[rev-vdW-DF2] hydroxyl-terminated α-Al2O3(0001) (15.3 μ-OH/nm²), band of the O-H stretch of OH bonded to two Al (the lower in wavenumber of 2 such; one mode per cell) at the reacting site before the step O-H* + SiMe3(NMe2) → O-SiMe3* + HNMe2, lateral cell size 1.4 nm² (remark: not checked against measurements): infrared intensity (per cell, field normal to the surface) = 6.2 km/mol